{"compound": "A-type La₂O₃", "system": "hydrogen in an interstitial position (Hᵢ), in the growth that favours it most", "method": "r²SCAN with HSE06 band edges", "remark": "further charges may be stable", "formation energy with Fermi level in mid gap [eV]": 0.92}
{"compound": "Lu₂BaO₄", "space_group": "Pnma", "system": "lutetium interstitial (Luᵢ)", "method": "DFT-HSE06", "emission width at 300 K (hole capture at charge +2) [eV]": 0.42}
{"compound": "UCaBa₂O₆", "space_group": "C2/m", "system": "niobium-on-uranium substitution (Nb_U)", "method": "DFT-HSE06", "transition level above valence band (+1/-1) [eV]": 1.08, "transition level below conduction band (+1/-1) [eV]": 3.03}
{"compound": "In₃Rb₂(1 1 0) surface", "space_group": "I4/mmm", "system": "Rb-terminated, with In beneath, from the bulk band edges", "method": "DFT-r2SCAN", "electron affinity [eV]": 1.89}